DFT results

Within DD-r2SCAN, the Co_Si defect in 3C-SiC (space group #216) (in its lowest form at each charge) (remark: the spin is unsure; not checked against measurements) is found to have a lowest principal value of the elastic dipole (positive if it expands the crystal) (charge -1, Fermi level at the valence band top) of 4.8 eV, a middle principal value of the elastic dipole (positive if it expands the crystal) (charge -1, Fermi level at the valence band top) of 4.8 eV and a highest principal value of the elastic dipole (positive if it expands the crystal) (charge -1, Fermi level at the valence band top) of 7.3 eV.